Simulation summary

[r2SCAN+rVV10] CsSe3SiTl in P-1: mean Bader atomic volume of cesium = 37.9 Å^3, mean Bader atomic volume of thallium = 33.7 Å^3, mean Bader atomic volume of silicon = 8.6 Å^3, mean Bader atomic volume of selenium = 38.3 Å^3
[r2SCAN+rVV10] AsBa8Bi3Br4 in R-3m: computed electronic band gap = 0.95 eV
[r2SCAN + spin-orbit coupling] Cl7CsPb3 in C2/m: valence-band spin splitting = 0.00 meV, coefficient α of the SOC-induced valence-band spin splitting = 0.00 eV Å, spin splitting Δ_CB = 0.00 meV, spin-splitting coefficient α for conduction electrons = 0.00 eV Å
[r2SCAN+U] Ac2O6ScV in P21/c: cell volume per atom = 13.3 Å^3/atom
[r²SCAN] Ru2SbZn in Fm-3m: bare conduction-electron plasma energy E_p = 6.21 eV, lowest plasmon energy = 4.42 eV, width Δ(ħω) of the transparency band above the plasmon = 0.00 eV, solar absorptance of an opaque sample = 45 %, T_lum (film thickness 10 nm) = 23 %, avg. Im ε_inter for λ from 800 to 2500 nm = 6.6
[r²SCAN] Cu3O4P in P-3m1: ΔE(VB1–VB2) = 0.00 eV
[r2SCAN+U] Mn2NbO12V3 in C2/m: principal EFG component V_zz at the Nb site = 6.18 ×10²¹ V/m², electric field gradient asymmetry η at the niobium nucleus = 0.14, absolute value of eQV_zz/h at the niobium nucleus = 47.8 MHz, maximum niobium nuclear quadrupole resonance (NQR) frequency = 7.95 MHz
[r²SCAN] BaGe2Ir2 in P21/c: minimum Ir–Ge interatomic distance = 2.39 Å, minimum Ba–Ir interatomic distance = 3.28 Å
[r2SCAN+rVV10] AlLa2Te in Cmcm: number of electrons in occupied 5s states per Te atom = 1.6, occupied Te 5s band center relative to the Fermi level = -12.00 eV, number of electrons in occupied 5p states per Te atom = 4.4, occupied Te 5p band center relative to the Fermi level = -3.76 eV
[r²SCAN] CuF6Ti in P-1: conduction-band effective mass = 18.00 m0
[r²SCAN] GeMgNa2O4 in Pc: principal EFG component V_zz at the Mg site = 0.33 ×10²¹ V/m², electric field gradient asymmetry η at the magnesium nucleus = 0.10, absolute value of eQV_zz/h at the magnesium nucleus = 1.57 MHz, maximum magnesium nuclear quadrupole resonance (NQR) frequency = 0.471 MHz, principal EFG component V_zz at the Ge site = -0.47 ×10²¹ V/m², electric field gradient asymmetry η at the germanium nucleus = 0.90
[r2SCAN+rVV10] FrHgAs in P63/mmc: mean Bader atomic volume of francium = 42.8 Å^3, mean Bader atomic volume of mercury = 30.6 Å^3, mean Bader atomic volume of arsenic = 32.7 Å^3
[r²SCAN] Bi2O13P4 in C2/c: mean Bader atomic volume of bismuth = 17.8 Å^3, mean Bader atomic volume of phosphorus = 2.8 Å^3, mean Bader atomic volume of oxygen = 15.6 Å^3
[r²SCAN] Mo2Pt in C2/m: real relative permittivity (n² − k²) at 633 nm = -2.3, imaginary relative permittivity (2nk) at 633 nm = 39
[r²SCAN] Mg3Pt12In in P4/mmm: bare plasma frequency ω_pl = 5.03 eV, rms electron group velocity at E_F = 4.17 ×10⁵ m/s, ρ·λ = 9.04 ×10⁻¹⁶ Ω m², minimum plasma energy ħω_p = 4.26 eV, largest intraband plasma frequency = 5.38 eV, resistivity × MFP along the best axis = 7.95 ×10⁻¹⁶ Ω m²
[r²SCAN] Ca3Cd2Ga in P-3m1: DOS at the Fermi level = 0.51 per eV per atom